First-principles data

| formula | symmetry | case | functional | result |
|---|---|---|---|---|
| PbCsSb | Cmc21, #36 | temperature: 600 | scattering in proportion to the density of states in r²SCAN with spin-orbit coupling | thermoelectric power of the undoped compound at 600 K, with relaxation time inversely proportional to the density of states 79 μV/K |
| Nd3CaON3 | P4/mmm, #123 | temperature: 600 | scattering in proportion to the density of states in r²SCAN with spin-orbit coupling | thermoelectric power of the undoped compound at 600 K, with relaxation time inversely proportional to the density of states -211 μV/K |
| β-BiI | - | - | Boltzmann transport with scattering in proportion to the density of states (r²SCAN's bands fitted to HSE06's, with spin-orbit coupling) | thermoelectric power of the undoped compound at 600 K, with relaxation time inversely proportional to the density of states -52 μV/K; S (n-type, 10²⁰ cm⁻³, 600 K, τ ∝ 1/DOS) 3 μV/K; Seebeck coefficient at 600 K and a hole concentration of 10²⁰ cm⁻³ (scattering rate proportional to the DOS) -19 μV/K |